{"compound": "orthorhombic Au₆AgAl₂", "space_group": "No. 69", "method": "AM05", "remark": "doubtful: it includes the strain energy of another functional's geometry", "ΔH_f [eV per atom]": -0.24}
{"compound": "rhombohedral ordered PbGe₀.₂Sn₀.₈", "space_group": "No. 160", "method": "PET-MAD-S 1.6 (machine-learned potential)", "ΔH_f [eV per atom]": 0.14}
{"compound": "SnGe3STeSe2", "space_group": "Amm2", "method": "r²SCAN", "remark": "doubtful: it includes the strain energy of another functional's geometry", "ΔH_f [eV per atom]": -0.15}
{"compound": "tetragonal Ag₂CuPS₄", "space_group": "No. 121", "method": "MACE-MPA-0 (machine-learned potential)", "ΔH_f [eV per atom]": -0.19}